1. single Ta adatom on single-layer WSe2 with its in-plane lattice constant expanded by 1.5% in both directions: r²SCAN+rVV10 (remark: the adatom is metastable, as it's lower once it enters or rearranges the surface) shortest distance to an Se atom at the most stable adsorption site 2.53 Å, adsorption height at the most stable site, measured from the clean surface's topmost atom 1.58 Å, Bader charge in the ground-state adsorption site 0.73 e, magnitude of the Hirshfeld atomic spin population N↑ − N↓ of the adatom at the minimum-energy site 3.01 μB